AlN with 12.5% cation-site Zr doping compensated by 4.17% cation-site vacancies in the layered-hexagonal (h-BN-type) phase, layers held planar, stress-free, one quasi-random Al40Zr6N48 cell | r²SCAN (remark: not checked against measurements) | total energy relative to the wurtzite structure: 156.5 meV per formula unit
bond-breaking step that turns adsorbed SiCl3 into adsorbed SiCl2 plus chlorine adatom on Co/Si-terminated CoSi(100) | harmonic transition-state theory on r2SCAN+rVV10//rev-vdW-DF2 (remark: the same calculation in rev-vdW-DF2 missed its lab check on barriers; the slab's lower magnetic state isn't used) | log10 of the rate constant of the forward reaction in s⁻¹ at 200 °C: 11.9 | log10 of the rate constant of the forward reaction in s⁻¹ at 300 °C: 12.1 | log10 of the rate constant of the forward reaction in s⁻¹ at 400 °C: 12.2 | log10 of the reverse rate constant in s⁻¹ at 300 °C, per site at unit coverages: 11.3
pristine Mo(110), reaction [C6H5N]H* + SiH2(NEt2)2 → [C6H5N]SiH2(NEt2)* + HNEt2 (SiH2(NEt2)2 = bis(diethylamino)silane) at a full inhibitor layer of aniline (bound by aniline → C6H6N* + ½ H2; 2.6 per nm²), 1.54 nm² cell, gas at 10 Pa | transition-state theory on rev-vdW-DF2//r2SCAN+rVV10 (remark: not checked against measurements; an unconfirmed saddle; with estimated vibrations) | activation energy for reaction out of the adsorbed state from the Arrhenius equation at 250 °C: 1.58 eV | log10 of the first-order rate constant for reaction of the adsorbed species, in s⁻¹, at 250 °C: -3.5 | log10 of the rate constant of the reverse reaction in s⁻¹ at 250 °C: 2.4 | log10 of the reactive uptake coefficient at 250 °C: -17.0
reduced-density amorphous InGaZnO4 (ρ = 5.53 g cm⁻³), O atom (bonded to 1 In and 2 Ga; 3.22 Å from the defect) at interstitial H (charge -1; as a hydroxyl; nearest metals Ga at 2.4 Å, Zn at 2.5 Å, Ga at 2.7 Å, In at 2.9 Å and Zn at 3.0 Å) | r²SCAN (remark: not checked against measurements; a learned potential made the glass; metals trap two of the electrons, and in HSE06 such forms are almost never as stable as charge +1; includes a lasting rearrangement of the glass; without the cell's charged background, about 0.2 eV higher per unit of positive charge; with the core hole its sign may differ) | O 1s binding energy shift in the initial-state approximation, relative to the O mean in the pristine film: 0.35 eV | initial-state contribution to the O 1s binding energy shift, referenced to the same atom with no defect present: 0.09 eV
tantalum nitride in P-6m2, No. 187, WC-type structure, in biaxial tension in (10-10), equal strains in the plane, free along its normal | r²SCAN | biaxial elastic modulus M at small strain: 822 GPa
amorphous In-Ga-Zn oxide (In:Ga:Zn = 5:1:6), O atom (bonded to 3 In and 1 Ga; 3.51 Å from the defect) at an O vacancy holding one H (charge +1; as H on metal; the missing O was bonded to 1 In, 1 Ga and 2 Zn; nearest metals Ga at 1.8 Å, Zn at 2.0 Å, In at 2.1 Å, Zn at 2.7 Å and Zn at 3.0 Å) | r²SCAN (remark: not checked against measurements; a learned potential made the glass; without the cell's charged background, about 0.2 eV higher per unit of positive charge; with the core hole its sign may differ) | O 1s binding energy shift in the initial-state approximation, relative to the O mean in the pristine film: 0.09 eV | initial-state contribution to the O 1s binding energy shift, referenced to the same atom with no defect present: 0.00 eV
a Si dangling bond (backed by three C) near the interface of SiO2 on 4H-SiC(11-20), 0.8 Å into the 4H-SiC from interface 2, total charge 0, reaction: Si-H → bare Si + H in a nearby bond | r2SCAN + harmonic transition-state theory (remark: one path at one site in one model; the bonds that change differ from those named; an end point may not be fully relaxed; a higher saddle may be missing; more than one step, with one saddle converged; only H's modes are counted; no tunnelling; the same calculation in HSE06 missed its lab check) | H/D KIE for the forward step at 125 °C: 1.1 | H/D KIE for the forward step at 400 °C: 1.2
a-Si3N4 slab carrying 4.3 F and 4.3 NH per nm² of surface, etch step (*N)3SiF + HF(g) + H2O(g) → (*N)2SiF2 + *NH + H2O(g) (HF breaking the Si-N back bond, with H2O as the proton's relay), at the Si that starts bonded to F at 1.58, N at 1.73, N at 1.77 and N at 1.80 Å, whose 1.77 Å bond breaks, 1.16 nm² cell | r2SCAN+rVV10 (remark: its edge-sharing tetrahedra may be unusually reactive; one patch of a glass that a learned potential made; one site of one small amorphous model; the surface is metastable, as it has a lower form) | highest occupied energy level of the slab relative to vacuum after the reaction step and removal of any gaseous product: -6.06 eV | position of the slab's lowest empty electronic level after the step and loss of any gaseous product (vacuum level set to zero): -1.98 eV | outward dipole difference per cell, μ_final − μ_initial, between the surfaces after and before the step, with any gaseous product desorbed: 0.11 e Å
electron-impact dissociative attachment of CuHCl gas forming CuCl and H⁻ | r2SCAN-D4//ωB97X-D3(BJ) (remark: not checked against measurements) | thermodynamic threshold energy at 0 K: 1.03 eV
gaseous GaMe2(StBu), name: (tert-butanethiolato)dimethylgallium | B2GP-PLYP-D3(BJ)//ωB97X-D3(BJ) (remark: not checked against measurements) | vertical IP: 8.60 eV | first adiabatic ionization energy: 8.06 eV | electron affinity (adiabatic): 0.14 eV | vertical detachment energy (VDE) of the anion: 1.19 eV
an isolated pair of neutral B and Tl atoms, lowest electronic state found, relative to the separate atoms | scalar-relativistic r2SCAN (remark: not checked against measurements; lacks spin-orbit coupling, which matters here) | interatomic potential at 1.4 Å: 8.302 eV | interatomic potential at 1.5 Å: 4.642 eV | interatomic potential at 1.6 Å: 2.194 eV | interatomic potential at 1.8 Å: -0.472 eV | interatomic potential at 2 Å: -1.508 eV
gas-phase conversion of MoO2Cl2 to MoO2(SiH3)Cl via silylation by SiH4 with release of HCl | ωB97M-V//ωB97X-D3(BJ) (remark: not checked against measurements; a species has a lower, rearranged form) | ΔH_rxn at 298 K: 106.0 kJ/mol | free enthalpy of reaction ΔrG at 100 °C and 1 bar: 99.1 kJ/mol | free enthalpy of reaction ΔrG at 200 °C and 1 bar: 97.3 kJ/mol | free enthalpy of reaction ΔrG at 300 °C and 1 bar: 95.4 kJ/mol | free enthalpy of reaction ΔrG at 400 °C and 1 bar: 93.3 kJ/mol
monoclinic (P21/c) HfO2 with Ca on 3.12% of the cation sites and compensating vacancies on 1.56% of the O sites, stress-free, one quasi-random Hf31CaO63 cell | r2SCAN+rVV10 | monoclinic β angle: 99.3 degrees | unit-cell volume per cation site: 34.44 Å^3
KPb2 in P6_3/mmc, No. 194, r2SCAN structure | r2SCAN + spin-orbit coupling | ballistic-limit conductance per cross-sectional area, current crossing the (0001) plane: 0.267 ×10¹⁵ S/m² | ballistic-limit conductance per cross-sectional area, current crossing the (10-10) plane: 0.255 ×10¹⁵ S/m² | ballistic-limit conductance per cross-sectional area, current crossing the (11-20) plane: 0.262 ×10¹⁵ S/m² | ballistic-limit conductance per cross-sectional area, current crossing the (10-11) plane: 0.277 ×10¹⁵ S/m²
surface decomposition of RuCl3* to RuCl2* + Cl* on the Al termination of RuAl(100) | harmonic transition-state theory on RPBE//rev-vdW-DF2 | log10 of the reverse rate constant in s⁻¹ at 300 °C, per site at unit coverages: 5.6
Hf-substitutional Si in freestanding ML 1T-HfS2 | HSE06 (remark: one charge is never the lowest in HSE06 (negative U); such values missed their lab check) | charge-state transition level (2+/+) referenced to the VBM: 0.51 eV | charge-state transition level (2+/+) under the CBM: 1.67 eV | CTL (+2/+1) w.r.t. vacuum: -6.55 eV | charge-state transition level (+/0) referenced to the VBM: -0.03 eV | charge-state transition level (+/0) under the CBM: 2.22 eV | CTL (+1/0) w.r.t. vacuum: -7.09 eV
α-quartz SiO2 in P3221, Ge on Si's site next to N on O's site, charge -1, atom: N with 1 Si at 1.63 Å and 1 Ge at 1.72 Å, part of the defect | PBEsol ΔSCF on r2SCAN geometries (remark: such values missed their lab check) | N 1s BE shift referenced to the nitrogen-on-oxygen defect with charge -1: 0.54 eV
amorphous TiO2 with 4.1 OH per nm², reaction O-[C3H9Si]* + Ti(NMe2)4 → O-Ti(NMe2)3* + [C3H9Si]NMe2 (Ti(NMe2)4 = tetrakis(dimethylamido)titanium) at a full inhibitor layer of (dimethylamino)trimethylsilane (bound by SiMe3(NMe2) + H* → SiC3H9* + C2H7N; 3.4 per nm²), 1.46 nm² cell | r2SCAN+rVV10 (remark: not checked against measurements; an unconfirmed saddle; one patch of a glass that a learned potential made) | apparent activation energy relative to the separated reactants: 1.48 eV | ΔE‡ (from the adsorbed state): 2.11 eV
the aqueous reaction HCl + Zn(OH)(OSn(OH)3)(H2O)2 → Sn(OH)4 + ZnCl(OH)(H2O)2, undissociated molecules at 1 mol/L in pure water, no explicit solvent | ωB97M-V/C-PCM//B3LYP-D4 (remark: checked against only a few measurements) | reaction free energy at 25 °C: -99.9 kJ/mol
gaseous Ir(EtCp)(CO) | ωB97X-D3(BJ) | dipole moment: 3.22 D
H-covered 4H-SiC(0001) with bilayer steps, apart from the reacting sites, reaction C3H8(g) → CH(CH3)2* + H* (dissociative adsorption; CH(CH3)2 goes to the Si atom and H to the C atom) at an atom of a step's edge and the lower terrace's nearest (bare C and bare Si), 2.62 nm² cell | RPBE//r2SCAN+rVV10 (remark: r2SCAN+rVV10 missed its lab check on barriers) | transition-state energy relative to the adsorbed state: 1.19 eV | TS energy vs. separated reactants: 1.37 eV | reverse reaction barrier: 2.44 eV | overall kinetic barrier (largest cumulative energy climb between any state and a later one): 1.37 eV
amorphous Ga2O3, O atom (bonded to 4 Ga; 3.18 Å from the defect) at interstitial H (charge +1; as a hydroxyl; nearest metals Ga at 2.4 Å, Ga at 2.5 Å, Ga at 2.6 Å, Ga at 2.6 Å and Ga at 2.7 Å) | HSE06 on r2SCAN geometries (remark: such values missed their lab check; a learned potential made the glass) | electric quadrupole coupling constant C_Q of the O-17 nucleus: 4.41 MHz
gas-phase dissociative electron attachment e⁻ + GeH2(iPr) → GeH(iPr) + H⁻ | ωB97M-V//ωB97X-D3(BJ) (remark: not checked against measurements) | thermodynamic threshold energy at 0 K: 1.58 eV
gas-phase ligand exchange Nb((CH3)3CN)(N(CH3)2)3 + SiH2Cl2 → Nb((CH3)3CN)(N(CH3)2)2Cl + SiH2ClN(CH3)2 | transition-state theory with Eckart tunneling on ωB97M-V//ωB97X-D3(BJ) (remark: not checked against measurements; overstated, as the saddle lies below the reactants) | log10 k at 100 °C (high-pressure limit, k in cm³ molecule⁻¹ s⁻¹): -16.1 | log10 k at 200 °C (high-pressure limit, k in cm³ molecule⁻¹ s⁻¹): -16.1 | log10 k at 300 °C (high-pressure limit, k in cm³ molecule⁻¹ s⁻¹): -16.1 | log10 k at 400 °C (high-pressure limit, k in cm³ molecule⁻¹ s⁻¹): -16.1
SiHBr on a tetragonal MoSi2(110) surface terminated by both Mo and Si atoms | rev-vdW-DF2 (remark: some starts fell apart, so it may be short-lived) | q_Bader(ads): -0.44 e | work function change upon adsorption at one adsorbate per 1.25 nm²: 0.22 eV | largest harmonic frequency of the adsorbed species: 1496 cm^-1
amorphous oxide of In and Ga in the atomic ratio 3:1, O atom (bonded to 3 In and 1 Ga; 3.78 Å from the defect) at an O vacancy (charge +2; the missing O was bonded to 3 In; nearest metals In at 2.3 Å, In at 2.4 Å, In at 2.5 Å, In at 2.8 Å and Ga at 3.7 Å) | LAK on r2SCAN geometries (remark: such values missed their lab check; a learned potential made the glass) | electric quadrupole coupling constant C_Q of the O-17 nucleus: 1.38 MHz
antipolar orthorhombic (Pbca) HfO2 with Ba on 3.12% of the cation sites and compensating vacancies on 1.56% of the O sites, clamped to the polar phase's (001) plane at -3% biaxial strain, in its own lowest orientation, one quasi-random Hf31BaO63 cell | r2SCAN+rVV10 | effective coordination number of Ba: 7.2 | mean interatomic distance from Ba to its bonded neighbors: 2.610 Å | effective coordination number of Hf: 6.7 | mean interatomic distance from Hf to its bonded neighbors: 2.123 Å | effective coordination number of O: 3.3 | mean interatomic distance from O to its bonded neighbors: 2.122 Å
perovskite BaTiO3 with 2 Nb for Ti and 1 Ba vacancy in 8 formula units, lowest arrangement found, stress-free, space group Cm | r2SCAN+rVV10 (remark: not checked against measurements) | effective coordination number of Nb: 5.6 | max. Nb displacement from ideal site: 0.14 Å | ⟨Ti–X⟩ bond length: 1.945 Å | length of the shortest bond to any titanium atom: 1.824 Å | effective coordination number of Ti: 5 | max. Ti displacement from ideal site: 0.28 Å
gas-phase reaction Al(Me-amd)I2 → Al(Me-amd)I + I, Me-amd: N,N'-dimethylacetamidinate | a collision-limit estimate on r2SCAN-D4//PBE0-D3(BJ) with Lindemann falloff (remark: not checked against measurements) | log k upper limit (base 10, k in s⁻¹) at 300 °C and 100 Pa N2: -14.5
clean (10-10) surface of GaN strained in-plane by +3.0%, reaction NH3(g) → NH2* + H* (dissociative adsorption; NH2 goes to the Ga atom and H to the N atom) at two bonded surface atoms (bare Ga and bare N), 1.40 nm² cell | ωB97M-V//r2SCAN+rVV10 (remark: not checked against measurements) | adsorption energy before reaction (negative if bound): -1.52 eV | E_rxn (product vs. separated reactants): -1.98 eV
platinum silicide in Pnma, No. 62, free-standing (001) slab, 0.6 nm thick,, 8 atomic layers, both faces Si-terminated and cut 0.66 Å above the next Pt layer | r²SCAN | N(EF): 0.437 states/(eV atom)
gas-phase reaction AlH2(OMe) → AlH3 + HCHO | r2SCAN-D4//PBE0-D3(BJ) (remark: not checked against measurements; the saddle lies below the separated products) | Δ‡H at 298 K (one step): 176.7 kJ/mol